Formula	Space group	Functional	net spin moment [Bohr magnetons per atom]
LiYC$_6$Te$_2$	P2$_1$/m	r2SCAN+rVV10	0.00